With r²SCAN, we obtain for interstitial iodine ($\mathrm{I_{i}}$) diffusion in Al$_3$Ti in I4/mmm (between jumps I replaces a lattice Al and forces it out, taken at the rate-limiting saddle for 3D migration, where I adjoins 5 Al and 4 Ti and host Al lies off the regular sites) a lowest of the three local vibrational mode energies of I (host atoms fixed) of 18 meV, an intermediate ħω of the three localized I modes in a rigid host lattice of 18 meV and a highest I vibrational frequency ħω in the rigid-lattice approximation of 23 meV.
Calculations on the reaction Ir(EtCp)(cod)* → Ir(cyclo[CCH2CH2CHCHCH2CH2CH])(EtCp)* + H* on Ir(211) precovered with 5.5 H per nm² (1.82 nm² cell, cod: 1,5-cyclooctadiene) with harmonic transition-state theory on optB88-vdW//rev-vdW-DF2 (remark: the same calculation in rev-vdW-DF2 missed its lab check on clean surfaces' barriers; an adsorbate's ring lies on the surface, and has nearly left its metal; the barrier may be far too high, as the path may not begin at the reactant's lowest pose; may be too fast, as any rise to the separated fragments isn't counted) yield a log10 of the forward rate constant in s⁻¹ at 200 °C of 6.1, a log10 of the forward rate constant in s⁻¹ at 300 °C of 7.4 and a log10 of the forward rate constant in s⁻¹ at 400 °C of 8.3.
Calculations on MoF$_6$/Si-terminated Mo$_3$Si(110) with an Mo precoverage of 17.7 nm⁻² (A = 1.35 nm²) with rev-vdW-DF2 (remark: it may split as it lands) yield a q$_{ads}$ (Bader) of -2.08 e, a Δφ on adsorption of 1.06 eV and a wavenumber of the stiffest harmonic adsorbate mode of 592 1/cm.
Calculations on a single Ag adatom at a close-packed step of V(110) with transition-state theory on RPBE with PBEsol's prefactor (remark: the same calculation in r2SCAN+rVV10 missed its lab check on barriers; the prefactor is assumed, and may be tenfold off) yield a per-path rate constant for interlayer exchange down the step at 25 °C of 930 s⁻¹, a per-path rate constant for interlayer exchange down the step at 100 °C of 63000 s⁻¹, a per-path rate constant for interlayer exchange down the step at 250 °C of 7.7e+06 s⁻¹ and a per-path rate constant for interlayer exchange down the step at 400 °C of 1.1e+08 s⁻¹.
With PBE0-D3(BJ)/SMD//B3LYP-D4, we obtain for Ge–Si bond cleavage in Ge(OH)F$_2$-SiH$_3$ (a cluster model of SiGe) by HF$_2$⁻ in aqueous solution (3 additional explicit H₂O, etchant at 1 mol L⁻¹, associative reaction path) (remark: this method missed its lab check; no saddle was found, so a constrained structure stands in for it) a Gibbs free energy of the first transition state (Ge-F bond formation) relative to the separated reactants at 25 °C of 27.4 kJ/mol.
Calculations on a defect pair of a substitutional magnesium impurity at the aluminum site and a substitutional calcium impurity at the lanthanum site in rhombohedral AlLaO$_3$ (charge 0, atom: Mg with 6 O at 1.96 to 2.14 Å, part of the defect) with r²SCAN yield a QTAIM atomic charge of Mg in the ground state of 1.66 e.
Calculations on a defect pair of substitutional zinc and substitutional sulfur in Si (net spin moment: 1 μB for charge +1, 0 μB for charge 0) with DD-r²SCAN yield a generalised configuration coordinate offset ΔQ between the +1 and 0 charge states of 1.18 amu^½ Å and a max. atomic displacement, +1/0 of 0.07 Å.
With harmonic transition-state theory on RPBE//rev-vdW-DF2, we obtain for the reaction Al(C2H5)3* → Al(C2H5)2* + C2H5* on Al-terminated θ-CuAl2(001) precovered with 2.2 hfac per nm² (1.83 nm² cell, hfac: hexafluoroacetylacetonate) (remark: the layer rearranges into a lower form than its reference; the barrier may be too high, as the path starts above the reactants' lowest state; the surface itself rearranges; counts from the reactant's rearranged layer; the top may be too high, as its layer is in a higher form than the reactant's; the search may have missed a lower arrangement of the layer; only an estimate, as no saddle converged; may be too fast, as any rise to the separated fragments isn't counted; the reactant is unbound in this method, so this means little) a log10 of the forward rate constant in s⁻¹ at 200 °C of 6.1, a log10 of the forward rate constant in s⁻¹ at 300 °C of 6.9 and a log10 of the forward rate constant in s⁻¹ at 400 °C of 7.5.
Calculations on a free-standing (10$\bar{1}$0)-cut membrane of corundum-structured Ga$_2$O$_3$ (R$\bar{3}$c) comprising 13 cationic layers (5.0 x 5.0 x 13.4 Å reference cell for hkl, uncovered surfaces) with r²SCAN+rVV10 (remark: not checked against measurements) yield an effective coordination number (ECoN) of cation layer 7, counted from the surface (average of the two surfaces) of 5.7.
Calculations on an O atom (neighbours Ga at 1.85 Å (which has 5 O), Ga at 1.97 Å (4 O), In at 2.17 Å (5 O), In at 2.54 Å (6 O); 2.48 Å from the defect) at an O vacancy holding two H (charge 0; as two H on metals; the missing O was bonded to 2 In and 2 Ga; nearest metals Ga at 2.2 Å, Ga at 2.2 Å, In at 2.3 Å, In at 2.8 Å and In at 3.4 Å) in amorphous In-Ga oxide (In:Ga = 1:1) with r²SCAN (remark: not checked against measurements; a learned potential made the glass; with the core hole its sign may differ) yield an O 1s binding energy shift in the initial-state approximation, relative to the O mean in the pristine film of -0.55 eV and a ΔE$_B$(O 1s, initial state) with respect to the same site in the defect-free cell of -0.53 eV.
Calculations on a self-supporting film (orientation (100), thickness 1.68 nm) of PtSi in Pnma (atomic layers: 24, termination: Si on Pt (both surfaces), as-cut outer layer spacing: 0.96 Å) with RPBE on rescaled r²SCAN geometries (remark: this method missed its lab check on elements' work functions) yield a Φ of 4.87 eV.
Calculations on ZrCp2Cl2 adsorbed on Si-terminated ZrSi2(021) (axes c < a < b) with detailed balance with unit sticking on rev-vdW-DF2 (remark: this method missed its lab check on binding energies) yield a log10 k$_{des}$ (s⁻¹) at 200 °C of 7.1, a log10 k$_{des}$ (s⁻¹) at 300 °C of 9.0 and a log10 k$_{des}$ (s⁻¹) at 400 °C of 10.2.
With GGA-PBEsol, we obtain for the band of the O-H stretch of weakly hydrogen-bonded OH bonded to three La (the higher in wavenumber of 2 such; 2 modes per cell) at the reacting site before the step O-H* + MoO2Cl2 → O-MoO2Cl* + HCl on hydroxylated hexagonal La$_2$O$_3$(0001) surface with 10.0 OH/nm² (simulation cell of 1.2 nm²) (remark: one of several forms of this termination) an average length of the stretching bonds of 0.979 Å.
Calculations on the etch step *GaBr + HBr(g) → *GaBr-Br + H (on 1 P), where Br is shared with Ga (HBr splitting its H-Br bond; once the site has reacted with 1 HBr) on pristine GaP(110) surface (cell area 1.25 nm²) with rev-vdW-DF2//r²SCAN+rVV10 (remark: not checked against measurements; a barrierless path may exist; a higher saddle may lie on the way; the product is barely a minimum; the saddle covers only a later part of the step; the saddle covers only part of the step) yield a barrier height for the reverse reaction of 0.02 eV.
With HSE, we obtain for a defect pair of a substitutional sulfur impurity at the oxygen site and a substitutional nitrogen impurity at the oxygen site in monoclinic HfO$_2$ in P2$_1$/c (charge 0, spin 1/2, on the O site with 4 Hf at a mean 2.20 Å and the O site with 3 Hf at a mean 2.08 Å, about C1 symmetry, nucleus: O with 3 Hf at 2.02 to 2.23 Å, 4.86 Å from the atom with the most spin) (remark: this charge is never the stable one) an oxygen-17 hyperfine interaction tensor eigenvalue closest to zero of -1.93 MHz, a ¹⁷O principal hyperfine coupling constant (middle by magnitude) of -2.03 MHz, a largest-magnitude principal value of the ¹⁷O hyperfine tensor of -14.8 MHz and a core-polarisation term of the isotropic ¹⁷O HFCC of 3.49 MHz.
Calculations on an O atom (bonded to 2 In and 1 Zn; to 2 In and 2 Ga without the defect; 3.24 Å from the defect) at an O vacancy holding one H (charge -1; as H on metal; the missing O was bonded to 1 In and 2 Ga; nearest metals Ga at 1.7 Å, Ga at 1.8 Å, In at 2.4 Å, Zn at 2.8 Å and Zn at 3.2 Å) in amorphous-phase InGaZnO$_4$ with HSE06 on r²SCAN geometries (remark: such values missed their lab check; a learned potential made the glass; metals trap two of the electrons, and in HSE06 such forms are almost never as stable as charge +1) yield a C_Q(¹⁷O) of -3.63 MHz.